Calculated properties

indium aluminum arsenide In2AlAs3 (Cmc21) by MACE-MPA-0 (machine-learned potential) → formation enthalpy -0.32 eV/atom
hafnium tin antimonide Hf5SnSb2 (I4/mcm) by r²SCAN+SOC (remark: doubtful: it includes the strain energy of another functional's geometry) → formation enthalpy -0.51 eV/atom
cerium yttrium rhodium phosphide CeYRh2P2 (Pc) by DFT (PBEsol) → formation enthalpy -1.29 eV/atom
Nb-V-Ru-Zn compound Nb2VRu6Zn3 (Immm) by r²SCAN-L (remark: doubtful: it includes the strain energy of another functional's geometry) → formation enthalpy -0.27 eV/atom
Sc-Cu compound Sc3Cu (Immm) by HSE06 hybrid DFT (remark: doubtful: it includes the strain energy of another functional's geometry) → formation enthalpy -0.11 eV/atom
Os3Pd4 (C2/m) by BEEF-vdW → formation enthalpy 0.21 eV/atom
Sr2Ca2SiGe (Imma) by r2SCAN meta-GGA → formation enthalpy -0.58 eV/atom
sodium lithium rhodium sulfide Na2LiRh3S6 (R-3) by PET-OMat-S (machine-learned potential) → formation enthalpy -0.78 eV/atom